β-Si3N4 (space group P6_3/m, hexagonal), point defect N(i), charge -3, atom: N with 3 Si at 1.74 Å, part of the defect by DFT (r2SCAN) => Bader charge of N (ground state) -2.31 e